transition-state theory on rev-vdW-DF2//r²SCAN+rVV10 predicts that (cyclopentadienyl)tris(dimethylamido)hafnium adsorbed on a full inhibitor layer of 2,2,6,6-tetramethyl-3,5-heptanedione (enol) (bound by Hthd → C11H19O2* + ½ H2; 1.3 per nm²), less one molecule per cell, on bare W(110) (1.48 nm² cell) (remark: not checked against measurements; with estimated vibrations) has an Arrhenius activation energy of molecular desorption at 250 °C of 2.31 eV, a base-10 logarithm of the rate constant for desorption of the intact molecule in s⁻¹ at 150 °C of -3.6, a base-10 logarithm of the rate constant for desorption of the intact molecule in s⁻¹ at 250 °C of 1.7 and a base-10 logarithm of the rate constant for desorption of the intact molecule in s⁻¹ at 350 °C of 5.3. r²SCAN+rVV10//PBE0-D3(BJ) gives the gas-phase reaction Al(acac)Cl2 → Al(CH3C(O)CHC(CH2)O)Cl + HCl (acac: acetylacetonate) (remark: not checked against measurements) a heat of reaction, ΔH, at 298 K of 309.8 kJ/mol. HISS gives the hydrogen interstitial paired with a gallium-site vacancy (H(i)–V(Ga)) in IGZO (space group P2/m, #10) (no cation disorder, net spin moment per supercell 1 μB in charge state +1 and 0 μB in charge state 0) (remark: one charge is never the lowest (negative U); such values missed their lab check) a vertical photoluminescence energy for electron capture at charge +1 of 0.42 eV, a vertical photoionisation energy for electron release from charge state 0 of 3.63 eV, a vertical PL energy, valence band hole captured by the defect at q = 0 of 0.42 eV and an optical ionization energy (vertical) for hole detrapping from charge +1 of 3.63 eV. RPBE//rev-vdW-DF2 gives CH2NH(ads) → CH2N(ads) + H(ads) on HfN(100) with mixed Hf/N termination (remark: the program warned about an electronic state) an E_a from the adsorbed reactant of 1.65 eV and an E_a,app (from the gas-phase reactant) of 0.20 eV. r2SCAN meta-GGA gives O at the asymmetric 35.4° grain boundary (1 -4 1)/(-11 -4 5) (Σ27) in fcc Cu (lowest arrangement found, 2.46 solute atoms per nm²) (remark: the solute changed the boundary's structure) a shortest oxygen-copper distance of 1.94 Å, an average Bader partial charge on solute oxygen atoms of -1.10 e and an average Voronoi volume per O solute atom of 10.4 Å3. LAK on r²SCAN geometries gives a Ga atom (with a share of the trapped electrons; neighbours O at 1.87, 1.94 and 2.11 Å; nearest metal Zn at 2.33 Å; 1.09 Å from the defect) at an O vacancy holding one H (charge -1; as H on metal; the missing O was bonded to 2 In and 1 Zn; nearest metals Ga at 1.1 Å, Zn at 1.8 Å, Zn at 2.0 Å, In at 3.3 Å and Zn at 3.4 Å) in amorphous indium gallium zinc oxide with an atomic ratio of In:Ga:Zn = 3:1:1 (remark: such values missed their lab check; a learned potential made the glass; it may ionize in a larger cell; metals trap two of the electrons, and in HSE06 such forms are almost never as stable as charge +1; the sign means little, as η is near 1) a ⁷¹Ga quadrupole coupling constant (C_Q) of 36.3 MHz and a quadrupolar asymmetry parameter η_Q of 0.99. r²SCAN with semicore states gives an O atom (bonded to 3 In and 1 Zn at 1.98 to 2.17 Å) in amorphous indium gallium zinc oxide with an atomic ratio of In:Ga:Zn = 3:1:2 (no defects, quench #5) (remark: such values missed their lab check; a learned potential made the glass) a ¹⁷O quadrupole coupling C_Q (eQV_zz/h) of 1.12 MHz. HSE06 on r²SCAN geometries gives an interstitial Bi atom in organosilicate glass (SiCOH) with a single methyl group per Si (q = +2, midgap Fermi level, mean over the most stable site in each supercell) (remark: not checked against measurements; the glass is a bond-switching model) a dissolution energy with respect to a free Bi atom of 3.12 eV. optB88-vdW//rev-vdW-DF2 predicts that the loss of one H atom from adsorbed CH3NC to the Ir(111) surface, leaving CH2NC* and H* (remark: not checked against measurements) has a reaction energy relative to isolated adsorbed species, without coadsorbate interactions of 0.24 eV. r2SCAN meta-GGA predicts that S on the Sc sublattice at the Σ5 (310)[001] symmetric tilt GB of Cu3Au-type Al3Sc (Sc-site substitution at the site of greatest compression, GB area per solute 1.06 nm²) (remark: not checked against measurements; the solute relaxes over 1 Å off that site) has an impurity segregation energy with respect to a substitutional lattice site in bulk Al3Sc (negative if bound) of -0.07 eV. HSE06-D3(BJ)//r²SCAN+rVV10 predicts that the reaction Zr(acac)* + F* + Hacac(g) → Zr(acac)2* + HF(g) at the added Zr atom (originally bonded to 6 F) on β-ZrF4(100) plus one ZrF4 formula unit (surface unit cell of 1.54 nm²) (remark: not checked against measurements) has a reaction energy of the ligand's uptake of -0.61 eV. HSE06 ΔSCF on r²SCAN geometries predicts that a Ga atom (neighbours O at 1.85, 1.85 and 1.92 Å; H at 1.54 Å; nearest metal Ga at 2.97 Å; 1.54 Å from the defect) at interstitial H (charge -1; as H on metal; nearest metals Ga at 1.5 Å, Ga at 2.7 Å, Ga at 2.9 Å, Ga at 3.1 Å and Ga at 3.4 Å) in amorphous Ga2O3 (remark: not checked against measurements; a learned potential made the glass; usually not the lowest form at this charge; without the cell's charged background, about 0.2 eV higher per unit of positive charge) has a core-electron binding energy shift ΔCEBE of Ga 2p from the Ga mean in the defect-free film of -0.42 eV. ωB97M-V/SMD//B3LYP-D4 predicts that the second transition state in the aqueous cleavage of the Si-Si bond of Si(SiH3)F2-SiH3 (a cluster model of silicon) by water (helped by NH3) (3 further explicit waters, etchant at 1 mol/L, associative path; at this point: Si-Si breaks and H transfer) has a Si-Si Wiberg bond order (bond to the leaving group) of 0.17, a charge of the central Si in Knizia's intrinsic atomic orbital scheme of 1.57 e and a q_IAO(leaving Si) of -0.26 e. RPBE ΔSCF on r²SCAN+rVV10 geometries gives a C atom (bonded to O and Co, and to Ti of the surface) of intact adsorbed CoCp(CO)2 on bare TiN(100) (coverage 0.86 per nm²) (remark: not checked against measurements; partly dissociated, with a bond stretched by over 18%) a C 1s core-level shift relative to C bonded to O and Co in gas-phase CoCp(CO)2, after adding the work function of the adsorbate-free surface of -4.12 eV. r2SCAN meta-GGA gives a freestanding 0.45-nm-diameter nanowire oriented along the [010] direction of Ru2Si (space group Pnma, #62) (5 atoms/cell, cell formula Ru3Si2) (remark: not checked against measurements; magnetic here, unlike the bulk, perhaps spuriously) an energy per atom relative to the bulk crystal at 0 K (excess atoms referenced to diamond-structure Si) of 1.836 eV atom⁻¹ and a 0 K surface excess energy per nominal area with a diamond-cubic silicon reservoir for off-stoichiometric atoms of 2.57 J/m2. r²SCAN+rVV10 predicts that the band of the rock of CH3 bonded to N (mixed with the antisymmetric N-C stretch of CH3 bonded to N; the 3rd highest in wavenumber of 3 such; one mode per cell) at the reacting site after the step Ge-H* + SiMe3(NMe2) → Ge-NMe2* + SiHMe3 on Ge(100)-(2×1), with one H on each dimer atom (1.3 nm² cell) (remark: the product may have lower forms) has a ν̃_harm of 1068 cm-1 and a harmonic wavenumber with deuterium substituted for hydrogen of 829 cm-1.